Computed values

Crystal & Symmetry & Theory & Result \\
\hline
GeTe4Y2 & #166 & r2SCAN+rVV10 & calculated electronic band gap 1.37 eV \\
barium cobalt niobium nitride BaCo2NbN3 & #115 & r2SCAN meta-GGA & D_calc 6.45 g/cc; energy relative to competing phases 148 meV atom⁻¹; cohesion energy 5.22 eV atom⁻¹; N(EF) 0.20 per eV per atom \\
In(OH)3 & R-3 & r2SCAN+rVV10 & magnetization M 0.00 μ_B/atom \\
gallium vanadium oxide GaV2O4 & #119 & HSE06 hybrid DFT & calculated electronic band gap 0.79 eV \\
H2O4PbZn & #14 & r2SCAN+rVV10 & magnetization M 0.00 μ_B/atom \\
potassium gallium aluminum sulfide K2GaAlS4 & #82 & r2SCAN meta-GGA & calculated electronic band gap 3.79 eV \\
hafnium tungsten carbide HfW4C5 & #194 & r2SCAN meta-GGA & bulk modulus K 365 GPa \\
copper iron gallium telluride Cu2FeGaTe4 & #121 & r2SCAN+rVV10 & enthalpy of formation -0.17 eV atom⁻¹ \\